Computed values

r²SCAN+U gives a (100) slab of MoSi2O6 [No. 15] (terminated by 2 O over Si, from the bulk band edges) an electron affinity (EA) of 4.76 eV.
r²SCAN+rVV10 gives a (001) slab of Ca5Sb2As2 [No. 64] (terminated by 2 Ca over Sb, from the bulk band edges) an electron affinity (EA) of 2.57 eV.
HSE06 gives a (010) slab of wolframite nickel tungsten oxide (terminated by 2 O over Ni, from the bulk band edges) an electron affinity (EA) of 3.60 eV.
HSE06 gives a (111) slab of Ba2SnS3F2 [No. 62] (terminated by 2 S over half a layer of Sn, half a layer of S and Sn, from the bulk band edges) an electron affinity (EA) of 3.39 eV.
HSE06 gives the (101) surface of YAsTe [Pnma] (ending in YTe over Te, from the bulk band edges) an electron affinity (EA) of 3.72 eV.
HSE06 predicts that a (100) slab of In2TeSe4 [No. 87] (terminated by Se over Se and In2Te, from the bulk band edges) has an electron affinity (EA) of 4.55 eV.
r²SCAN+rVV10 predicts that a (10-1) slab of Er(OH)2Cl [No. 11] (terminated by O over H, from the bulk band edges) (remark: 4f levels left out) has an electron affinity (EA) of 1.47 eV.
HSE06 predicts that a (010) slab of CsZn2HP2O8 [No. 64] (terminated by half a layer of CsH over O, from the bulk band edges) has an electron affinity (EA) of 0.70 eV.